crystal, case, method, remark, net atomic charge on the attacked Si (Bader) [e], Bader charge on the leaving O atom [e], q_Bader(O of the molecule) [e], transferred-H Bader charge [e]
porous OSG (SiCOH) with CH3/Si = 2/3 (Si27C18O45H54 cell), "reaction Si-O + H2O → Si-OH + H-O of one molecule with one Si-O bond, at one 1.63 Å bond picked for a low product, with the attacked Si bonded to 3 O and 1 C, and the leaving O to 2 Si at an angle of 160° to the bond, at the transition state", r2SCAN+rVV10, the glass is a bond-switching model, 3.14, -1.53, -1.41, 0.67